Within PET-OMAD-S (machine-learned potential), Se substituting for S (next to 1 Mo and 2 Ta) in MoS₄Ta (space group Pmmn) (1 in 16) (remark: doubtful: it includes the strain energy of another functional's geometry) is found to have a ΔE_sub of 0.48 eV.